Q: What does r²SCAN+rVV10 give for the reaction Si-F + H2S → Si-SH + HF of one molecule with one Si-F bond in 7 at.% F-doped silica glass (SiOF) modeled as Si36F8O68 (at one 1.58 Å bond picked as typical, with the attacked Si bonded to F at 1.58, O at 1.60, O at 1.62 and O at 1.62 Å, and the leaving F to 1 Si) (remark: barely checked against measurements; the glass is a bond-switching model; probably about 0.2 eV too low, to judge by coupled cluster on molecules)?
A: The TS energy (relative to the isolated molecule and bare glass) is 1.77 eV and the E_a (from the molecule's lowest state next to the bond) is 2.22 eV.

Task: estimate the r²SCAN+rVV10 result for an O atom (bonded to Ru) of intact adsorbed RuO4 on clean Al(111) (coverage 0.91 per nm²) (remark: at best metastable, as a reacted form is lower).
Answer: O-Ru bond distance 1.66 Å and height relative to the topmost heavy atom of the surface before adsorption 4.6 Å

Task: estimate the r2SCAN result for a threefold-coordinated Ga atom with one dangling bond and three As neighbours, near the interface between Al2O3 and In0.5Ga0.5As(110) (0.8 Å into the In0.5Ga0.5As from interface 2, the lower (110) face of In0.5Ga0.5As against Al2O3, total charge +1, reaction: Ga-H + H on an anion → bare Ga + H2) (remark: one path at one site in one model; an end point may not be fully relaxed; the path dips below its start; not checked against measurements).
Answer: energy change of the reaction (products minus reactants) -0.01 eV

Task: estimate the rev-vdW-DF2 result for the reaction Hf(CpH)(NH2)Cl* → Hf(NH2)Cl* + CpH* on Hf/N-terminated HfN(100) (remark: this method missed its lab check; the barrier may be too low, as DFT didn't follow the whole path).
Answer: activation barrier relative to the adsorbed reactant 1.64 eV

Task: estimate the TASK result for interstitial C near the interface of nitrided SiO2 on the polar faces of 4H-SiC (5.9 Å into the 4H-SiC from interface 1, the Si face, (0001), of 4H-SiC against nitrided SiO2, bonded to 1 C + 2 Si at charge +2, bonded to 1 C + 3 Si at charge -2) (remark: one site in one model; its rebonding leaves an atom further out short of a bond; the same calculation in HSE06 missed its lab check).
Answer: position of the 0/-1 charge transition level relative to the valence-band maximum of 4H-SiC 2.19 eV and position of the -1/-2 charge transition level relative to the valence-band maximum of 4H-SiC 2.21 eV

Q: What does rev-vdW-DF2 give for the band of the symmetric Si-O stretch of O bonded to C and Si (mixed with the skeletal bend at CH bonded to two C; the lower in wavenumber of 2 such; one mode per cell) at the reacting site after the step Si-H* + SiPh(OMe)3 → Si-SiPh(OMe)2* + MeOH on Si(100)-(2×1), with one H on each dimer atom (1.2 nm² cell) (remark: not checked against measurements; the product may have lower forms)?
A: The absolute IR intensity A per cell (E-field perpendicular to the surface) is 10 km/mol.

Q: What does HISS give for oxygen-site nitrogen (N_O) in monoclinic zirconia (P21/c) (on the O site with 3 Zr neighbours at a mean 2.09 Å, net spin 1 μB at charge +2 and 0 μB at charge +1, in a metastable form at charge +2) (remark: one charge is never the lowest (negative U); the host also self-traps holes; such values missed their lab check)?
A: The vertical transition energy for radiative hole capture, initial charge state +1 is 0.80 eV and the vertical excitation energy from the VBM to the defect level, initial charge state +2 is 3.69 eV.

Q: What does r²SCAN on HSE06 geometries give for the nitrogen-titanium pair (N_C–Ti_Si) in 4H-silicon carbide (4H polytype, charge 0, spin 1/2, on the hexagonal site of C and the quasi-cubic site of Si, about Cs symmetry, nucleus: Si with 4 C at 1.83 to 1.90 Å, 3.11 Å from the atom with the most spin, mean of 2 alike)?
A: The N↑ − N↓ in the atom's Voronoi cell is 0.010 electrons.

Task: estimate the r²SCAN+rVV10//rev-vdW-DF2 result for the step HCHO* → CH2* + O* on hfac-precovered Ir(111) (1.9 hfac/nm²) (1.61 nm² cell, hfac: hexafluoroacetylacetonate) (remark: the same calculation in rev-vdW-DF2 missed its lab check on clean surfaces' barriers; any barrier to entering the layer is left out).
Answer: E_TS relative to the gas-phase reactant -0.10 eV

Q: What does harmonic transition-state theory on rev-vdW-DF2 give for the bond scission of adsorbed CH3C(CH2)O that gives CH2C(CH2)O* and H* on platinum (111) (remark: this method missed its lab check on barriers)?
A: The log10 k_f(200 °C) in s⁻¹ is 5.8, the log10 k_f(300 °C) in s⁻¹ is 6.9, the log10 k_f(400 °C) in s⁻¹ is 7.7 and the log10 of the reverse rate coefficient in s⁻¹ per surface site at 300 °C, for unit coverages of the reacting species is 4.8.

Q: What does rev-vdW-DF2 give for the reaction 1/2 [RuF5]2(g) + 5/4 SiH4(g) → Ru(s) + 5/4 SiF4(g) + 5/2 H2(g) (remark: this method missed its lab check, putting depositions too far uphill)?
A: The reaction Gibbs energy at 200 °C with all gaseous species at partial pressures of 1 bar is -11.03 eV, the reaction Gibbs energy at 300 °C with all gaseous species at partial pressures of 1 bar is -11.25 eV and the reaction Gibbs energy at 400 °C with all gaseous species at partial pressures of 1 bar is -11.46 eV.

Q: What does ωB97M-V/SMD//B3LYP-D4 give for H3PO4-mediated Ge–O bond scission in the GeO2 model cluster Ge(OH)3-OGe(OH)3 in water (4 further explicit waters, etchant at 1 mol/L, associative path) (remark: this method missed its lab check)?
A: The ΔG_RC relative to isolated reactants (T = 25 °C) is 9.4 kJ mol⁻¹, the activation free energy from the separated reactants to the first transition state (Ge–O bond formation) at 25 °C is 34.2 kJ mol⁻¹, the relative Gibbs energy of intermediate 1 (adduct, 25 °C, separated reactants = 0) is 18.4 kJ mol⁻¹, the Gibbs free energy of the second transition state (H transfer) relative to the separated reactants at 25 °C is 29.2 kJ mol⁻¹, the G(INT2, adduct) − G(separated reactants) at 25 °C is 23.9 kJ mol⁻¹ and the ΔG(separated reactants → Ge-O cleavage TS3) at 25 °C is 26.2 kJ mol⁻¹.

Task: estimate the transition-state theory on RPBE//r²SCAN+rVV10 result for the ligand transfer O* + CF4 → O-CF3* + F*, which hands F to a top In atom (originally bonded to 5 O) on (111)-oriented bixbyite In2O3 with a clean surface (1.78 nm² cell) (remark: not checked against measurements; the ligand ends on another atom).
Answer: log10 of the gas-surface reaction rate per open site in s⁻¹ at 1 Torr and 150 °C, gas phase as the initial state -31.4, log10 of the gas-surface reaction rate per open site in s⁻¹ at 1 Torr and 250 °C, gas phase as the initial state -25.0 and log10 of the gas-surface reaction rate per open site in s⁻¹ at 1 Torr and 350 °C, gas phase as the initial state -20.5

Q: What does DD-PBE0 on r²SCAN geometries give for bismuth interstitial in amorphous La2O3 (charge +1, mean over cells) (remark: not checked against measurements; a learned potential made the glass; a lower path may be missing; a saddle is unconfirmed; the glass settles at the lowest site, which raises the barrier)?
A: The ΔE‡ for 10 Å migration from the lowest-energy site is 6.62 eV.

Q: What does LDA give for bilayer In2S3 in the α-In2Se3 structure, fourfold sides facing inward, on the sliding path from AcBbA BcCaB to AcBbA CaAbC stacking (at +2% biaxial strain, sites lettered from the bottom, anions in capitals) (remark: the same calculation in r2SCAN+rVV10 missed its lab check; a layer's own planes slip at some shifts, so it may keep its form only by symmetry)?
A: The domain wall width w_shear (FK model) is 3.12 nm.

Task: estimate the BEEF-vdW on rev-vdW-DF2 geometries result for an ordered monolayer of the amine C18H39N (R-NH2 → RNH2*, R = octadecyl) on clean Ni(111) (4.81 molecules per nm², 1 per cell) (remark: this kind of calculation missed its lab check; such changes were mostly too negative).
Answer: work function change upon coating -3.06 eV

Q: What does transition-state theory on r²SCAN on r²SCAN+rVV10 geometries give for one HF molecule in SiOₓ glass (x = 1.5, simulated as Si44O66) (remark: not checked against measurements; the glass is a bond-switching model; uncertain by an order of magnitude or more; a real film may be far more permeable; in some cells a lower path may be missing)?
A: The 5-cell median of log₁₀ permeability at 200 °C in the dilute limit, with permeability in mol·m/(m²·s·Pa) is -18.0, the 5-cell median of log₁₀ permeability at 400 °C in the dilute limit, with permeability in mol·m/(m²·s·Pa) is -17.1 and the 5-cell median of log₁₀ permeability at 900 °C in the dilute limit, with permeability in mol·m/(m²·s·Pa) is -16.2.

Task: estimate the HSE06 result for B on Si's site with added H near the interface of HfO2 on Si(001) (3.1 Å into the Si from interface 1, the upper (001) face of Si against HfO2) (remark: one site in one model).
Answer: net spin polarization N↑ − N↓ in charge state -1 1 μB and largest atomic Hirshfeld spin population, on Si, charge state -1 0.22 μB

Task: estimate the HSE06 result for aluminum-site beryllium (Be_Al) in aluminum nitride (charge 0, spin 1/2, about C3v symmetry, nucleus: Be with 3 N at 1.72 Å, part of the defect, 2.57 Å from the atom with the most spin).
Answer: p-orbital spin population in the atom's PAW sphere -0.002 electrons

Q: What does LAK on r²SCAN geometries give for an O atom (bonded to 2 In and 1 Ga; 3.46 Å from the defect) at an O vacancy with one H 2.7 Å away (charge -1; as H on metal; the missing O was bonded to 1 In and 2 Ga; the metals nearest to the vacant site are Ga at 0.8 Å, In at 2.3 Å, Ga at 2.8 Å, Ga at 3.2 Å and Ga at 3.5 Å) in amorphous ternary oxide containing indium and gallium in a mole ratio of 1 to 2 (remark: such values missed their lab check; a learned potential made the glass; metals trap two of the electrons, and in HSE06 such forms are almost never as stable as charge +1)?
A: The ¹⁷O quadrupole coupling constant (C_Q) is 3.98 MHz.

Q: What does r²SCAN ΔSCF on r²SCAN+rVV10 geometries give for a surface Hf atom (bonded to 5 O, and to F and C of the adsorbate; 1.4 Å below the adsorbate-free surface's top heavy atom) beside reacted hexafluorobutadiene (split into C4F4 (on Hf and O) and 2 × F (on Hf)) on clean monoclinic HfO2(001) surface (coverage 0.95 per nm²) (remark: its lab check passed, but had no case like this; the surface is metastable, as it has a lower form; other products may be lower; less sure for a transition metal in a compound)?
A: The hafnium 4f7/2 core-electron binding energy shift (ΔCEBE) from the same level in the substrate is 0.28 eV, the ΔBE_initial(Hf 4f7/2) vs. substrate peak is 0.18 eV and the ΔBE_final(Hf 4f7/2) vs. substrate peak is 0.10 eV.

Q: What does r2SCAN give for amorphous Ta50C25N25 with one Ta atom replaced by P (mean over sites) (remark: not checked against measurements; a learned potential made the glass)?
A: The substitution energy relative to bulk P and bulk Ta is 2.12 eV.

Q: What does PBE0-D3(BJ)/SMD//B3LYP-D4 give for Si–O bond cleavage in Si(OH)F2-OH by H3PO4 with H3O⁺ in aqueous solution (3 further explicit waters, etchant at 1 mol/L, its parts already together, associative path) (remark: this method missed its lab check)?
A: The Gibbs free energy barrier at 25 °C (largest rise from the reactants or any preceding minimum) is 46.5 kJ mol⁻¹ and the log10 of the Eyring rate constant per bond (s⁻¹) at 25 °C and 1 M preassociated etchant is 4.6.

Task: estimate the r²SCAN+rVV10 with PBEsol's Born charges and ε∞ result for the 8-formula-unit perovskite SrZrO3 cell containing 1 Zr in place of Sr and 1 vacant Sr site (lowest arrangement found, stress-free, space group Pmm2, pseudocubic axes a ≤ b ≤ c, single domain at 0 K and fixed strain) (remark: this method missed its lab check; the cell is polar, so this may be a frozen ferroelectric's response).
Answer: Tr(ε_static)/3 33.5, static dielectric tensor component ε_aa 43.2, b-axis static dielectric constant 29.0 and static ε_r along c 28.4